Simulation summary

| formula | space group | system | functional | remark | work function Φ [eV] |
|---|---|---|---|---|---|
| Fe6Ga2Al | C2/m | (100) surface, 3.9 Å film | PBEsol | doubtful: the cells may differ in a second way, such as a distortion that only some of them made, so their differences needn't come from the stated change | 3.82 |
| Sc₆Ir₅Pt (0 1 0) | Cmmm, orthorhombic | 13.3 Å film | r2SCAN | - | 4.02 |
| AuCu₅Sn₆ (11-20) | P-31m, trigonal | 10.8 Å film | r2SCAN | - | 4.46 |
| Pd3Au3Cu2 | Immm | (100) surface, 3.9 Å film | rev-vdW-DF2 | - | 5.37 |
| Au₄Ag₃In₂ (0 0 1) | C2/m, monoclinic | 8.4 Å film | PBEsol | - | 4.46 |
| Hf2ZrS4Se2 | - | Sc substituting for Zr in a sheet, 1 in 4 | r2SCAN | doubtful | 6.74 |
| LaRhGeO (1 0 0) | P4/nmm, tetragonal | 4.1 Å film | PBEsol | doubtful | 4.25 |
| Ba₆Mg₂In (1 0 0) | Fmmm, orthorhombic | 12.1 Å film | r2SCAN | - | 2.49 |
| NbWMo | C2/m | (001) surface, 9.0 Å film | HISS+SOC | - | 2.99 |
| VW2 | I4/mmm | (001) surface, 18.5 Å film | vdW-DF-cx | - | 4.46 |
| Sc4CN | C2/m | (010) surface, 9.7 Å film | HSE06 | - | 3.14 |
| Heusler ScPd₂Pb (1 1 0) | - | 4.7 Å film | PBEsol | - | 3.90 |
| Ni₂Sn₃ | - | (0001) film, about 11 Å thick, with Au for the outermost Ni | PBEsol | - | 4.34 |
| MnRhTe | - | (110) film, about 11 Å thick (on the ordered crystal's own axes), with Fe for the outermost Mn | HSE06 | - | 4.44 |
| Nb4VC5 | - | (110) film, about 9 Å thick ({321} on the underlying cubic axes), with Cr for the outermost Nb | TM | - | 4.40 |
| ZrCuGa (11-20) | P-6m2, hexagonal | 6.2 Å film | LDA | - | 4.23 |
| Hf₄GeSi (1 0 1) | P4/mcc, tetragonal | 8.1 Å film | HSE06 | - | 3.49 |
| RhCo (1 1 0) | I4₁/amd, tetragonal | 9.0 Å film | r2SCAN | - | 4.44 |
| CaMg5Ag2 | Immm | (010) surface, 8.7 Å film | r2SCAN+D3(BJ)-ATM | - | 3.27 |
| MgPdGa (0 1 0) | Pnma, orthorhombic | 4.2 Å film | r2SCAN | - | 4.10 |
| La₄RhPd (1 0 1) | P4/mcc, tetragonal | 7.1 Å film | HSE06 | - | 2.76 |
| MnSn (10-10) | P6/mmm, hexagonal | 16.9 Å film | PBEsol | - | 4.15 |
| BaSbAs (11-20) | P3m1, trigonal | 7.2 Å film | MVS | - | 3.09 |
| BaCu₂Si (1 0 0) | Pmmn, orthorhombic | 8.3 Å film | HSE06 | - | 2.80 |